Calculated properties

Calculations on Cl at the coincidence interface of Ru(0001) with β-Si3N4(0001) (1 solute per 1.58 nm², 25:3 surface unit cell match, twist angle 30°, Si3N4 strain 2.6% and 2.6%) with RPBE (remark: the same calculation in r2SCAN missed its lab check; an idealized interface, with no sites tried inside the Si3N4; the fracture surfaces are metastable; includes a transfer of charge that parted faces wouldn't have) yield a Rice-Wang change in cleavage work per impurity atom (negative when embrittling), impurity left on the Si3N4 side of the cleaved interface of -2.73 eV.